Calculated properties

tetragonal Pd3Ti (I4/mmm, no. 139), neutral Pd-site vacancy (V_{Pd}) (site 1 of 2), supercell of 32 atoms / HSE06 / average DOS within approximately ±0.4 eV of the Fermi level: 0.370 states/eV per atom
Sr3Au4Cu2 (C2/m), (001) surface, 8.4 Å film / r2SCAN / γ_surf: 0.63 J/m2
tetragonal MnCsAs (P4/nmm, no. 129) / PBEsol (remark: doubtful: the cell's symmetry or starting geometry may have kept it from a lower structure) / average DOS within approximately ±0.4 eV of the Fermi level: 0.484 states/eV per atom
monoclinic SnKFI2 (P2_1/m, no. 11) / SevenNet-0+D3(BJ) (machine-learned potential) (remark: doubtful: it relaxed to a cell whose proportions differ from the given one's by over 8%; without LO-TO splitting) / highest-frequency Γ mode without LO–TO splitting: 350 cm^-1
ZnSeF (C2), (100) surface, 13.6 Å film / HSEsol / ionisation energy: 6.33 eV
ordered Sc0.5Al0.5N, (001)-cut slab, ~8 Å thick ({100} of the parent cubic lattice), outermost Sc replaced by Ga / HSE06 / calculated band gap E_g: 1.65 eV
tetragonal ZnRh5W4 (P4/mmm, no. 123) / OFR2 / average DOS within approximately ±0.4 eV of the Fermi level: 0.521 states/eV per atom
cubic Co7Ti4Ge6 (Im-3m, no. 229), neutral Co-site vacancy (V_{Co}) (6-fold site), 34 atoms per supercell, pure elements as reference / PET-OMat-S (machine-learned potential) / defect formation energy: 1.48 eV
rhombohedral VTi7CN7 (R3m, no. 160), As-on-N substitution (As_{N}) (site 5 of 7), doped with 14.3% arsenic / r2SCAN+SOC / average DOS within approximately ±0.4 eV of the Fermi level: 0.487 states/eV per atom
tetragonal ZnIr3W2 (P4/mmm, no. 123), neutral Ir-site vacancy (V_{Ir}) (next to 4 Ir, 4 W and 4 Zn), supercell of 24 atoms / HSE06 / average DOS within approximately ±0.4 eV of the Fermi level: 0.378 states/eV per atom
triclinic Pb2Mg2Se3Te (P1, no. 1), neutral Se interstitial (Se_{i}), supercell of 32 atoms / r2SCAN / largest atomic shift in the host crystal: 1.154 Å
TiAu9 (C2/m), In substituting for Au (site 2 of 5), 1 in 27 / r2SCAN / substitution energy E_sub: -0.53 eV
wolframite-type nickel tungstate, Na-on-W substitution (Na_{W}), 1-in-4 replacement / HSE06 (remark: not the ground state) / substitution energy E_sub: 11.86 eV
trigonal ordered InTe0.5Se0.5 (P3m1, no. 156), neutral Se-site vacancy (V_{Se}) (site 1 of 2), supercell of 32 atoms / PBEsol0 / calculated largest E_g near the Fermi energy: 1.200 eV / calculated energy gap between occupied and unoccupied states: 1.200 eV
tetragonal ordered Ta2.5Nb0.5In (I4/mmm, no. 139) / HSE06 / average volume per atom: 18.7 Å3/atom
orthorhombic HfSiC2 (Pmc2_1, no. 26), neutral antisite Si on the Hf sublattice (Si_{Hf}), 32 atoms per supercell, pure elements as reference / AM05 (remark: doubtful: it includes the strain energy of another functional's geometry) / defect formation energy: 1.03 eV